Calculated properties

Crystal & Space group & Theory & Softest optical mode frequency at q = 0 (negative if unstable) [cm^-1] \\
\hline
TaNbS5 & I4mm & MACE-MPA-0 (machine-learned potential) & -91.14 \\